Computed values

At the HSE level, Ti2GaP [R-3m] shows a density of states within about 0.2 eV of the Fermi level of 0.467 states/eV per atom and a mean Fermi velocity of 3.135 10⁵ m/s.
At the LDA level, tetragonal BaRh₂GeAs [I4mm] ((001) biaxial strain, ε = +3%) shows a density of states within about 0.2 eV of the Fermi level of 0.640 states/eV per atom.
At the r2SCAN+SOC level, trigonal tungsten vanadium nitride (WVN) [P3m1] shows a density of states within about 0.2 eV of the Fermi level of 0.737 states/eV per atom and a mean Fermi velocity of 4.889 10⁵ m/s.
At the r²SCAN level, tetragonal intermetallic Nb₃FeRh₂ [P4/mmm] shows a density of states within about 0.2 eV of the Fermi level of 0.786 states/eV per atom, a spin polarisation near the Fermi level of 15.27 % and a largest spin moment on one atom of 2.026 μB.
According to optPBE-vdW, tetragonal intermetallic Hf₃Cu [P4/mmm] (constrained to the Hf₃Pd lattice) has a density of states within about 0.2 eV of the Fermi level of 1.012 states/eV per atom and a mean Fermi velocity of 2.754 10⁵ m/s.
According to GGA-PBEsol, AgAl4Si [R-3m] has a density of states within about 0.2 eV of the Fermi level of 0.287 states/eV per atom, a shear modulus (Hill average) of 34.06 GPa, a Young's modulus (Hill average) of 90.14 GPa, an elastic constant C11 of 137.4 GPa, an elastic constant C12 of 70.27 GPa and an elastic constant C13 of 53.34 GPa.
At the LDA level, trigonal Zr₃SSeTe₄ [P3m1] shows a density of states within about 0.2 eV of the Fermi level of 0.308 states/eV per atom.
According to r²SCAN, TiSnTaS6 [P3m1] has a density of states within about 0.2 eV of the Fermi level of 0.306 states/eV per atom.
At the r²SCAN level, tetragonal Ta₂Si₃C₄Ge [I4̄m2] (under biaxial strain of -4.5% in the (110) plane, other dimensions fixed) shows a density of states within about 0.2 eV of the Fermi level of 0.522 states/eV per atom, an energy relative to the unstrained cell of 72.07 meV/atom and a mean in-plane stress, positive in tension of -20.54 GPa.
At the OFR2 level, trigonal Pt₃Se₄Te₂ [P3m1] (+1.6% [112̄0] uniaxial strain) shows a density of states within about 0.2 eV of the Fermi level of 0.319 states/eV per atom.
At the GGA-PBEsol level, trigonal intermetallic NiPd₂In₃ [P3̄m1] (constrained to the Pd₂PtIn₃ lattice) shows a density of states within about 0.2 eV of the Fermi level of 0.425 states/eV per atom.
According to LDA, rhombohedral ordered Sn₂.₅Si₁.₅Pb [R3m] (constrained to the Sn₅Ge₂Si₃ lattice) has a density of states within about 0.2 eV of the Fermi level of 0.149 states/eV per atom.
At the r²SCAN level, tetragonal ordered ZrW₀.₅Mo₀.₅ [P4mm] shows a density of states within about 0.2 eV of the Fermi level of 0.961 states/eV per atom, a Drude plasma energy (mean over directions) of 4.992 eV, a Drude plasma energy (in the basal plane) of 5.382 eV, a Drude plasma energy (along c) of 4.103 eV, a resistivity times mean free path, ρλ (mean over directions) of 9.458 10⁻¹⁶ Ω m² and a resistivity times mean free path, ρλ (in the basal plane) of 8.061 10⁻¹⁶ Ω m².
At the GGA-PBEsol level, cubic intermetallic MgPd₂Cu [Fm3̄m] shows a density of states within about 0.2 eV of the Fermi level of 0.183 states/eV per atom, a mean Fermi velocity of 9.381 10⁵ m/s, a shear modulus (Hill average) of 54.55 GPa, a Young's modulus (Hill average) of 145.0 GPa, an elastic constant C11 of 175.6 GPa and an elastic constant C12 of 124.6 GPa.
At the GGA-PBEsol level, tetragonal intermetallic NiLi₃ [P4/mmm] (constrained to the NiAu₃ lattice) shows a density of states within about 0.2 eV of the Fermi level of 0.498 states/eV per atom, a mean Fermi velocity of 5.184 10⁵ m/s, a Drude plasma energy (mean over directions) of 5.319 eV, a Drude plasma energy (in the basal plane) of 5.535 eV, a Drude plasma energy (along c) of 4.860 eV and a resistivity times mean free path, ρλ (mean over directions) of 10.75 10⁻¹⁶ Ω m².
According to HSE, tetragonal intermetallic LaZn₄ [I4/mmm] has a density of states within about 0.2 eV of the Fermi level of 0.261 states/eV per atom.